Computed values

formula, space group, method, calculated band gap including spin-orbit coupling [eV]
La4SnTeSe2, Imma, HSE06, 0.00
monoclinic GePdTe4, #10, HSE06, 0.00
hexagonal Al2Ir3Y, #191, r2SCAN, 0.00
trigonal BiGeO6Ti, #163, HSE06, 0.00
orthorhombic RhTe2Y6, #62, r2SCAN+rVV10, 0.00
orthorhombic IrNiRu4, #38, r2SCAN, 0.00
tetragonal EuF4Fr2, #139, r2SCAN, 0.00
Zr7Sn, Fm-3m, r2SCAN, 0.00
tetragonal IrMnTaZn, #119, r2SCAN, 0.00
SrPt2Al2, I4/mmm, r2SCAN, 0.00
Mg2HfRh3, P-3m1, r2SCAN, 0.00
Sr5AuAs2O, Cmc21, r2SCAN+rVV10, 0.00